Computed values

* Ge$_{16}$MoO$_{48}$Sn$_{7}$ in P1, #1: HSE06 calculated energy gap 2.1 eV
* LiSbSe$_{3}$Sn in P2$_{1}$/c, #14: HSE06 calculated energy gap 0.5 eV